Relaxed structures from a DFT study of OH adsorbed on Ir(111) precovered with 1.2 (EtCp) per nm²

They can include metastable forms and reference structures, such as a clean host or a free molecule. Learned potentials proposed many of the starting structures, and made any amorphous part.

A slab (C14H19Ir150O), relaxed in rev-vdW-DF2 with the first 100 atoms held:
184
Lattice="13.643 0 0 -6.8215 11.8152 0 0 0 27.5" pbc="T T F"
Ir 1.364 0.788 6
Ir 4.093 0.788 6
Ir 6.821 0.788 6
Ir 9.55 0.788 6
Ir 12.279 0.788 6
Ir 0 3.151 6
Ir 2.729 3.151 6
Ir 5.457 3.151 6
Ir 8.186 3.151 6
Ir 10.914 3.151 6
Ir -1.364 5.514 6
Ir 1.364 5.514 6
Ir 4.093 5.514 6
Ir 6.822 5.514 6
Ir 9.55 5.514 6
Ir -2.729 7.877 6
Ir 0 7.877 6
Ir 2.729 7.877 6
Ir 5.457 7.877 6
Ir 8.186 7.877 6
Ir -4.093 10.24 6
Ir -1.364 10.24 6
Ir 1.364 10.24 6
Ir 4.093 10.24 6
Ir 6.822 10.24 6
Ir 0 0 8.228
Ir 2.729 0 8.228
Ir 5.457 0 8.228
Ir 8.186 0 8.228
Ir 10.914 0 8.228
Ir -1.364 2.363 8.228
Ir 1.364 2.363 8.228
Ir 4.093 2.363 8.228
Ir 6.822 2.363 8.228
Ir 9.55 2.363 8.228
Ir -2.729 4.726 8.228
Ir 0 4.726 8.228
Ir 2.729 4.726 8.228
Ir 5.457 4.726 8.228
Ir 8.186 4.726 8.228
Ir -4.093 7.089 8.228
Ir -1.364 7.089 8.228
Ir 1.364 7.089 8.228
Ir 4.093 7.089 8.228
Ir 6.821 7.089 8.228
Ir -5.457 9.452 8.228
Ir -2.729 9.452 8.228
Ir 0 9.452 8.228
Ir 2.729 9.452 8.228
Ir 5.457 9.452 8.228
Ir 0 1.575 10.456
Ir 2.729 1.575 10.456
Ir 5.457 1.575 10.456
Ir 8.186 1.575 10.456
Ir 10.914 1.575 10.456
Ir -1.364 3.938 10.456
Ir 1.364 3.938 10.456
Ir 4.093 3.938 10.456
Ir 6.822 3.938 10.456
Ir 9.55 3.938 10.456
Ir -2.729 6.301 10.456
Ir 0 6.301 10.456
Ir 2.729 6.301 10.456
Ir 5.457 6.301 10.456
Ir 8.186 6.301 10.456
Ir -4.093 8.665 10.456
Ir -1.364 8.665 10.456
Ir 1.364 8.665 10.456
Ir 4.093 8.665 10.456
Ir 6.821 8.665 10.456
Ir -5.457 11.027 10.456
Ir -2.729 11.027 10.456
Ir 0 11.027 10.456
Ir 2.729 11.027 10.456
Ir 5.457 11.027 10.456
Ir 1.364 0.788 12.684
Ir 4.093 0.788 12.684
Ir 6.821 0.788 12.684
Ir 9.55 0.788 12.684
Ir 12.279 0.788 12.684
Ir 0 3.151 12.684
Ir 2.729 3.151 12.684
Ir 5.457 3.151 12.684
Ir 8.186 3.151 12.684
Ir 10.914 3.151 12.684
Ir -1.364 5.514 12.684
Ir 1.364 5.514 12.684
Ir 4.093 5.514 12.684
Ir 6.822 5.514 12.684
Ir 9.55 5.514 12.684
Ir -2.729 7.877 12.684
Ir 0 7.877 12.684
Ir 2.729 7.877 12.684
Ir 5.457 7.877 12.684
Ir 8.186 7.877 12.684
Ir -4.093 10.24 12.684
Ir -1.364 10.24 12.684
Ir 1.364 10.24 12.684
Ir 4.093 10.24 12.684
Ir 6.822 10.24 12.684
Ir 0.007 0.004 14.901
Ir 2.732 0.001 14.918
Ir 8.188 0.015 14.906
Ir 10.916 0.029 14.923
Ir 1.379 2.358 14.918
Ir 4.084 2.35 14.911
Ir 6.827 2.359 14.906
Ir 9.553 2.366 14.917
Ir 12.268 2.354 14.912
Ir -0.005 4.72 14.899
Ir 2.734 4.72 14.886
Ir 5.465 4.72 14.897
Ir 8.199 4.741 14.942
Ir 10.904 4.713 14.902
Ir -1.369 7.092 14.892
Ir 1.365 7.091 14.887
Ir 4.097 7.092 14.886
Ir 6.832 7.086 14.916
Ir 9.533 7.077 14.927
Ir -5.451 9.46 14.904
Ir -2.725 9.475 14.913
Ir 0 9.461 14.889
Ir 2.729 9.461 14.895
Ir 5.458 9.458 14.889
Ir -1.379 11.812 14.911
Ir -0.013 1.586 17.053
Ir 5.48 1.591 17.054
Ir 6.771 3.947 17.057
Ir -1.326 3.964 17.055
Ir 1.37 3.969 17.071
Ir 4.089 3.971 17.075
Ir -2.695 6.318 17.063
Ir 0.009 6.307 17.082
Ir 2.73 6.308 17.076
Ir 5.43 6.306 17.076
Ir -4.079 8.651 17.053
Ir -1.339 8.653 17.073
Ir 1.37 8.658 17.076
Ir 4.09 8.656 17.075
Ir 6.793 8.678 17.074
Ir 0.012 11.007 17.072
Ir 2.723 10.986 17.064
Ir 5.463 11.011 17.071
Ir 8.17 1.55 17.151
Ir 9.558 3.947 17.213
Ir 8.186 6.32 17.167
Ir -5.476 11.007 17.152
Ir 10.931 1.546 17.321
Ir 2.722 1.606 17.261
Ir -2.71 10.998 17.313
C 8.676 1.875 19.194
C 8.823 3.358 19.234
O 8.219 6.365 19.18
C -4.974 11.322 19.195
C 4.178 0.014 19.34
C 2.028 0.989 19.26
C 3.43 1.301 19.31
C 10.993 2.438 19.337
C 10.214 3.705 19.288
C -3.591 10.743 19.347
C 10.073 1.327 19.354
H 7.419 6.856 19.45
H -1.433 8.825 19.506
H 5.414 11.236 19.496
H 8.037 4.036 19.573
H -3.983 8.632 19.58
H 2.89 11.044 19.636
H 1.249 1.647 19.651
H 3.841 2.214 19.743
H 10.589 4.64 19.706
H 7.902 1.431 19.834
H 11.989 2.406 19.78
H -5.754 10.885 19.834
H -1.648 11.765 19.783
C 10.255 0.053 20.144
C -3.439 9.446 20.107
C -2.023 8.997 20.429
C 4.863 11.439 20.437
H 12.24 0.395 20.993
H -2.037 8.049 20.984
H -1.479 9.742 21.031
H 4.874 10.511 21.027
H 9.718 0.21 21.101
H -4 9.587 21.054

A slab (C14H19Ir150O), relaxed in rev-vdW-DF2 with the first 100 atoms held:
184
Lattice="13.643 0 0 -6.8215 11.8152 0 0 0 27.5" pbc="T T F"
Ir 1.364 0.788 6
Ir 4.093 0.788 6
Ir 6.821 0.788 6
Ir 9.55 0.788 6
Ir 12.279 0.788 6
Ir 0 3.151 6
Ir 2.729 3.151 6
Ir 5.457 3.151 6
Ir 8.186 3.151 6
Ir 10.914 3.151 6
Ir -1.364 5.514 6
Ir 1.364 5.514 6
Ir 4.093 5.514 6
Ir 6.822 5.514 6
Ir 9.55 5.514 6
Ir -2.729 7.877 6
Ir 0 7.877 6
Ir 2.729 7.877 6
Ir 5.457 7.877 6
Ir 8.186 7.877 6
Ir -4.093 10.24 6
Ir -1.364 10.24 6
Ir 1.364 10.24 6
Ir 4.093 10.24 6
Ir 6.822 10.24 6
Ir 0 0 8.228
Ir 2.729 0 8.228
Ir 5.457 0 8.228
Ir 8.186 0 8.228
Ir 10.914 0 8.228
Ir -1.364 2.363 8.228
Ir 1.364 2.363 8.228
Ir 4.093 2.363 8.228
Ir 6.822 2.363 8.228
Ir 9.55 2.363 8.228
Ir -2.729 4.726 8.228
Ir 0 4.726 8.228
Ir 2.729 4.726 8.228
Ir 5.457 4.726 8.228
Ir 8.186 4.726 8.228
Ir -4.093 7.089 8.228
Ir -1.364 7.089 8.228
Ir 1.364 7.089 8.228
Ir 4.093 7.089 8.228
Ir 6.821 7.089 8.228
Ir -5.457 9.452 8.228
Ir -2.729 9.452 8.228
Ir 0 9.452 8.228
Ir 2.729 9.452 8.228
Ir 5.457 9.452 8.228
Ir 0 1.575 10.456
Ir 2.729 1.575 10.456
Ir 5.457 1.575 10.456
Ir 8.186 1.575 10.456
Ir 10.914 1.575 10.456
Ir -1.364 3.938 10.456
Ir 1.364 3.938 10.456
Ir 4.093 3.938 10.456
Ir 6.822 3.938 10.456
Ir 9.55 3.938 10.456
Ir -2.729 6.301 10.456
Ir 0 6.301 10.456
Ir 2.729 6.301 10.456
Ir 5.457 6.301 10.456
Ir 8.186 6.301 10.456
Ir -4.093 8.665 10.456
Ir -1.364 8.665 10.456
Ir 1.364 8.665 10.456
Ir 4.093 8.665 10.456
Ir 6.821 8.665 10.456
Ir -5.457 11.027 10.456
Ir -2.729 11.027 10.456
Ir 0 11.027 10.456
Ir 2.729 11.027 10.456
Ir 5.457 11.027 10.456
Ir 1.364 0.788 12.684
Ir 4.093 0.788 12.684
Ir 6.821 0.788 12.684
Ir 9.55 0.788 12.684
Ir 12.279 0.788 12.684
Ir 0 3.151 12.684
Ir 2.729 3.151 12.684
Ir 5.457 3.151 12.684
Ir 8.186 3.151 12.684
Ir 10.914 3.151 12.684
Ir -1.364 5.514 12.684
Ir 1.364 5.514 12.684
Ir 4.093 5.514 12.684
Ir 6.822 5.514 12.684
Ir 9.55 5.514 12.684
Ir -2.729 7.877 12.684
Ir 0 7.877 12.684
Ir 2.729 7.877 12.684
Ir 5.457 7.877 12.684
Ir 8.186 7.877 12.684
Ir -4.093 10.24 12.684
Ir -1.364 10.24 12.684
Ir 1.364 10.24 12.684
Ir 4.093 10.24 12.684
Ir 6.822 10.24 12.684
Ir 8.188 0.013 14.907
Ir 10.917 0.022 14.919
Ir 4.081 2.349 14.91
Ir 1.373 2.362 14.923
Ir 6.825 2.358 14.912
Ir 9.557 2.363 14.923
Ir 12.268 2.356 14.92
Ir -0.003 4.727 14.887
Ir 2.707 4.703 14.932
Ir 5.457 4.716 14.899
Ir 8.206 4.717 14.911
Ir -1.373 7.093 14.889
Ir 1.369 7.094 14.88
Ir 4.095 7.083 14.886
Ir 6.825 7.084 14.893
Ir 9.551 7.082 14.892
Ir -5.451 9.459 14.903
Ir -2.73 9.479 14.921
Ir -0.003 9.461 14.888
Ir 2.729 9.46 14.894
Ir 5.46 9.451 14.891
Ir -6.816 11.813 14.889
Ir -4.09 11.814 14.919
Ir -1.379 11.814 14.91
Ir 10.924 4.697 14.954
Ir -0.024 1.517 17.028
Ir 5.477 1.591 17.055
Ir -1.309 3.985 17.09
Ir 1.364 3.99 17.124
Ir 4.098 3.968 17.074
Ir 6.786 3.961 17.062
Ir -2.728 6.33 17.076
Ir 2.734 6.32 17.079
Ir 5.453 6.308 17.08
Ir 8.178 6.32 17.075
Ir 0.006 6.373 17.052
Ir -4.093 8.624 17.06
Ir 6.807 8.646 17.082
Ir -1.351 8.665 17.075
Ir 1.376 8.667 17.078
Ir 4.091 8.65 17.074
Ir 0.007 11.009 17.07
Ir 2.725 10.988 17.061
Ir 5.462 10.997 17.068
Ir 2.723 1.592 17.242
Ir 8.167 1.552 17.151
Ir -5.476 10.996 17.153
Ir 10.922 1.541 17.32
Ir 9.545 3.961 17.259
Ir -2.718 10.999 17.326
O 0.066 3.849 18.854
C 2.008 1.009 19.245
C 8.653 1.852 19.2
H 0.083 4.752 19.239
C -4.979 11.338 19.195
C 4.169 0.055 19.342
C 3.407 1.333 19.299
C 10.975 2.385 19.345
C 8.815 3.336 19.263
C 10.212 3.663 19.313
C 10.043 1.29 19.359
C -3.589 10.774 19.356
H -1.427 8.861 19.535
H 5.386 11.205 19.494
H 1.222 1.674 19.611
H 8.023 3.985 19.64
H -3.967 8.678 19.625
H 2.856 11 19.612
H 3.808 2.256 19.722
H 10.614 4.58 19.745
H 5.164 0.005 19.786
H 7.872 1.409 19.832
H 11.979 2.347 19.771
H -5.757 10.899 19.834
C 10.218 0.004 20.131
C -3.425 9.496 20.143
C 4.824 11.391 20.433
C -2.003 9.06 20.461
H 12.192 0.341 21.005
H -2.007 8.131 21.049
H -1.455 9.825 21.032
H 4.833 10.454 21.007
H 9.672 0.15 21.086
H -3.978 9.654 21.091

A slab (C14H19Ir150O), relaxed in rev-vdW-DF2 with the first 100 atoms held:
184
Lattice="13.643 0 0 -6.8215 11.8152 0 0 0 27.5" pbc="T T F"
Ir 1.364 0.788 6
Ir 4.093 0.788 6
Ir 6.821 0.788 6
Ir 9.55 0.788 6
Ir 12.279 0.788 6
Ir 0 3.151 6
Ir 2.729 3.151 6
Ir 5.457 3.151 6
Ir 8.186 3.151 6
Ir 10.914 3.151 6
Ir -1.364 5.514 6
Ir 1.364 5.514 6
Ir 4.093 5.514 6
Ir 6.822 5.514 6
Ir 9.55 5.514 6
Ir -2.729 7.877 6
Ir 0 7.877 6
Ir 2.729 7.877 6
Ir 5.457 7.877 6
Ir 8.186 7.877 6
Ir -4.093 10.24 6
Ir -1.364 10.24 6
Ir 1.364 10.24 6
Ir 4.093 10.24 6
Ir 6.822 10.24 6
Ir 0 0 8.228
Ir 2.729 0 8.228
Ir 5.457 0 8.228
Ir 8.186 0 8.228
Ir 10.914 0 8.228
Ir -1.364 2.363 8.228
Ir 1.364 2.363 8.228
Ir 4.093 2.363 8.228
Ir 6.822 2.363 8.228
Ir 9.55 2.363 8.228
Ir -2.729 4.726 8.228
Ir 0 4.726 8.228
Ir 2.729 4.726 8.228
Ir 5.457 4.726 8.228
Ir 8.186 4.726 8.228
Ir -4.093 7.089 8.228
Ir -1.364 7.089 8.228
Ir 1.364 7.089 8.228
Ir 4.093 7.089 8.228
Ir 6.821 7.089 8.228
Ir -5.457 9.452 8.228
Ir -2.729 9.452 8.228
Ir 0 9.452 8.228
Ir 2.729 9.452 8.228
Ir 5.457 9.452 8.228
Ir 0 1.575 10.456
Ir 2.729 1.575 10.456
Ir 5.457 1.575 10.456
Ir 8.186 1.575 10.456
Ir 10.914 1.575 10.456
Ir -1.364 3.938 10.456
Ir 1.364 3.938 10.456
Ir 4.093 3.938 10.456
Ir 6.822 3.938 10.456
Ir 9.55 3.938 10.456
Ir -2.729 6.301 10.456
Ir 0 6.301 10.456
Ir 2.729 6.301 10.456
Ir 5.457 6.301 10.456
Ir 8.186 6.301 10.456
Ir -4.093 8.665 10.456
Ir -1.364 8.665 10.456
Ir 1.364 8.665 10.456
Ir 4.093 8.665 10.456
Ir 6.821 8.665 10.456
Ir -5.457 11.027 10.456
Ir -2.729 11.027 10.456
Ir 0 11.027 10.456
Ir 2.729 11.027 10.456
Ir 5.457 11.027 10.456
Ir 1.364 0.788 12.684
Ir 4.093 0.788 12.684
Ir 6.821 0.788 12.684
Ir 9.55 0.788 12.684
Ir 12.279 0.788 12.684
Ir 0 3.151 12.684
Ir 2.729 3.151 12.684
Ir 5.457 3.151 12.684
Ir 8.186 3.151 12.684
Ir 10.914 3.151 12.684
Ir -1.364 5.514 12.684
Ir 1.364 5.514 12.684
Ir 4.093 5.514 12.684
Ir 6.822 5.514 12.684
Ir 9.55 5.514 12.684
Ir -2.729 7.877 12.684
Ir 0 7.877 12.684
Ir 2.729 7.877 12.684
Ir 5.457 7.877 12.684
Ir 8.186 7.877 12.684
Ir -4.093 10.24 12.684
Ir -1.364 10.24 12.684
Ir 1.364 10.24 12.684
Ir 4.093 10.24 12.684
Ir 6.822 10.24 12.684
Ir 0.007 0.002 14.896
Ir 2.731 0.001 14.915
Ir 8.188 0.013 14.907
Ir 10.918 0.025 14.922
Ir 1.375 2.366 14.935
Ir 4.082 2.351 14.911
Ir 6.828 2.358 14.912
Ir 9.557 2.365 14.919
Ir 12.271 2.354 14.909
Ir 0.012 4.711 14.933
Ir 2.712 4.707 14.924
Ir 5.458 4.72 14.893
Ir 8.204 4.719 14.911
Ir 10.907 4.716 14.896
Ir -4.093 7.088 14.893
Ir -1.369 7.088 14.89
Ir 1.365 7.088 14.887
Ir 4.097 7.086 14.884
Ir 6.825 7.089 14.893
Ir -5.452 9.464 14.904
Ir -2.729 9.479 14.923
Ir -0.002 9.459 14.89
Ir 2.728 9.459 14.895
Ir 5.46 9.456 14.893
Ir -1.376 11.813 14.909
Ir -0.027 1.565 17.048
Ir -1.36 3.959 17.047
Ir 5.483 1.592 17.055
Ir 4.116 3.966 17.069
Ir 6.786 3.963 17.059
Ir -2.725 6.324 17.069
Ir -0.009 6.334 17.073
Ir 2.738 6.329 17.074
Ir 5.452 6.309 17.08
Ir 8.177 6.322 17.074
Ir -4.096 8.626 17.059
Ir -1.345 8.657 17.075
Ir 1.369 8.657 17.081
Ir 4.093 8.655 17.075
Ir 6.808 8.651 17.082
Ir -5.474 10.998 17.148
Ir 0.011 11.008 17.072
Ir 2.723 10.986 17.063
Ir 5.462 11.005 17.07
Ir 2.735 1.583 17.22
Ir 8.172 1.553 17.16
Ir 1.36 3.98 17.164
Ir 10.929 1.547 17.315
Ir 9.537 3.971 17.251
Ir -2.714 10.995 17.32
C 1.999 0.992 19.235
C 8.699 1.882 19.2
O 1.259 3.918 19.169
C -4.978 11.324 19.192
C 4.165 0.055 19.338
C 3.394 1.329 19.289
C 11.025 2.427 19.332
C 8.859 3.368 19.258
C 10.256 3.701 19.302
C 10.094 1.325 19.35
C -3.586 10.768 19.354
H 1.296 4.843 19.476
H -1.414 8.86 19.528
H 5.425 11.215 19.476
H 1.22 1.671 19.587
H 8.069 4.016 19.642
H -3.952 8.668 19.615
H 2.899 11.043 19.635
H 3.776 2.26 19.71
H 10.659 4.621 19.726
H 5.159 0.012 19.785
H 7.93 1.441 19.849
H 12.026 2.39 19.766
H -5.756 10.881 19.828
C 10.274 0.049 20.138
C -3.414 9.488 20.137
C 4.881 11.427 20.421
C -1.991 9.059 20.453
H 12.27 0.384 20.963
H -1.989 8.131 21.043
H -1.444 9.828 21.02
H 4.893 10.503 21.015
H 9.745 0.21 21.099
H -3.97 9.639 21.085

A slab (C14H19Ir150O), relaxed in rev-vdW-DF2 with the first 100 atoms held:
184
Lattice="13.643 0 0 -6.8215 11.8152 0 0 0 27.5" pbc="T T F"
Ir 1.364 0.788 6
Ir 4.093 0.788 6
Ir 6.821 0.788 6
Ir 9.55 0.788 6
Ir 12.279 0.788 6
Ir 0 3.151 6
Ir 2.729 3.151 6
Ir 5.457 3.151 6
Ir 8.186 3.151 6
Ir 10.914 3.151 6
Ir -1.364 5.514 6
Ir 1.364 5.514 6
Ir 4.093 5.514 6
Ir 6.822 5.514 6
Ir 9.55 5.514 6
Ir -2.729 7.877 6
Ir 0 7.877 6
Ir 2.729 7.877 6
Ir 5.457 7.877 6
Ir 8.186 7.877 6
Ir -4.093 10.24 6
Ir -1.364 10.24 6
Ir 1.364 10.24 6
Ir 4.093 10.24 6
Ir 6.822 10.24 6
Ir 0 0 8.228
Ir 2.729 0 8.228
Ir 5.457 0 8.228
Ir 8.186 0 8.228
Ir 10.914 0 8.228
Ir -1.364 2.363 8.228
Ir 1.364 2.363 8.228
Ir 4.093 2.363 8.228
Ir 6.822 2.363 8.228
Ir 9.55 2.363 8.228
Ir -2.729 4.726 8.228
Ir 0 4.726 8.228
Ir 2.729 4.726 8.228
Ir 5.457 4.726 8.228
Ir 8.186 4.726 8.228
Ir -4.093 7.089 8.228
Ir -1.364 7.089 8.228
Ir 1.364 7.089 8.228
Ir 4.093 7.089 8.228
Ir 6.821 7.089 8.228
Ir -5.457 9.452 8.228
Ir -2.729 9.452 8.228
Ir 0 9.452 8.228
Ir 2.729 9.452 8.228
Ir 5.457 9.452 8.228
Ir 0 1.575 10.456
Ir 2.729 1.575 10.456
Ir 5.457 1.575 10.456
Ir 8.186 1.575 10.456
Ir 10.914 1.575 10.456
Ir -1.364 3.938 10.456
Ir 1.364 3.938 10.456
Ir 4.093 3.938 10.456
Ir 6.822 3.938 10.456
Ir 9.55 3.938 10.456
Ir -2.729 6.301 10.456
Ir 0 6.301 10.456
Ir 2.729 6.301 10.456
Ir 5.457 6.301 10.456
Ir 8.186 6.301 10.456
Ir -4.093 8.665 10.456
Ir -1.364 8.665 10.456
Ir 1.364 8.665 10.456
Ir 4.093 8.665 10.456
Ir 6.821 8.665 10.456
Ir -5.457 11.027 10.456
Ir -2.729 11.027 10.456
Ir 0 11.027 10.456
Ir 2.729 11.027 10.456
Ir 5.457 11.027 10.456
Ir 1.364 0.788 12.684
Ir 4.093 0.788 12.684
Ir 6.821 0.788 12.684
Ir 9.55 0.788 12.684
Ir 12.279 0.788 12.684
Ir 0 3.151 12.684
Ir 2.729 3.151 12.684
Ir 5.457 3.151 12.684
Ir 8.186 3.151 12.684
Ir 10.914 3.151 12.684
Ir -1.364 5.514 12.684
Ir 1.364 5.514 12.684
Ir 4.093 5.514 12.684
Ir 6.822 5.514 12.684
Ir 9.55 5.514 12.684
Ir -2.729 7.877 12.684
Ir 0 7.877 12.684
Ir 2.729 7.877 12.684
Ir 5.457 7.877 12.684
Ir 8.186 7.877 12.684
Ir -4.093 10.24 12.684
Ir -1.364 10.24 12.684
Ir 1.364 10.24 12.684
Ir 4.093 10.24 12.684
Ir 6.822 10.24 12.684
Ir 0.008 0.002 14.888
Ir 5.454 0.003 14.895
Ir 10.918 0.001 14.878
Ir 1.366 2.379 14.9
Ir 4.088 2.39 14.92
Ir 6.809 2.376 14.872
Ir 9.554 2.367 14.904
Ir 12.259 2.355 14.938
Ir -2.727 4.749 14.926
Ir 0.002 4.727 14.906
Ir 2.729 4.731 14.918
Ir 5.439 4.728 14.907
Ir 8.186 4.738 14.905
Ir -4.087 7.089 14.919
Ir -1.377 7.08 14.914
Ir 1.378 7.091 14.919
Ir 4.079 7.079 14.906
Ir 6.827 7.083 14.907
Ir -5.438 9.445 14.909
Ir -2.737 9.438 14.904
Ir 5.464 9.441 14.892
Ir -0.006 9.45 14.901
Ir 2.734 9.473 14.929
Ir -4.091 11.813 14.891
Ir 1.371 11.814 14.897
Ir 8.128 1.601 17.041
Ir 2.72 1.541 17.059
Ir 10.929 1.547 17.132
Ir 0.002 1.56 17.081
Ir 5.47 1.568 17.072
Ir -1.359 3.925 17.078
Ir 6.823 3.921 17.069
Ir 9.536 3.907 17.066
Ir -0.017 6.315 17.057
Ir 5.475 6.322 17.053
Ir -1.33 8.69 17.056
Ir 1.362 8.697 17.078
Ir 4.105 8.687 17.072
Ir 6.794 8.675 17.056
Ir -5.451 11.048 17.074
Ir -2.72 11.047 17.07
Ir -0.009 11.034 17.085
Ir 2.752 11.029 17.133
Ir 5.504 11.006 17.053
Ir 1.351 3.917 17.152
Ir 8.17 6.278 17.157
Ir -4.099 8.693 17.249
Ir 4.103 3.911 17.317
Ir -2.713 6.272 17.321
Ir 2.719 6.331 17.257
O 10.221 0.397 18.833
H 9.421 0.844 19.188
C 1.851 4.239 19.197
C 8.684 6.603 19.198
C 4.179 4.768 19.337
C 2.02 5.724 19.257
C 3.42 6.048 19.306
C -2.635 7.145 19.338
C 8.845 8.088 19.255
C -3.401 8.42 19.303
C 3.24 3.674 19.351
C 10.078 6.044 19.352
H 5.402 1.76 19.523
H -1.416 4.12 19.481
H 2.863 1.574 19.613
H 9.699 3.949 19.622
H 1.236 6.377 19.643
H 8.053 8.736 19.635
H 3.824 6.966 19.735
H -3 9.341 19.728
H 1.075 3.798 19.836
H 5.176 4.714 19.777
H 7.911 6.162 19.842
H -1.638 7.103 19.78
C 3.405 2.392 20.134
C 10.252 4.764 20.136
C 4.826 1.955 20.45
C -1.966 4.321 20.424
H 4.822 1.023 21.033
H 5.374 2.718 21.024
H 11.684 3.389 21.007
H -1.402 5.085 20.983
H 2.85 2.546 21.082
H 9.717 4.92 21.094
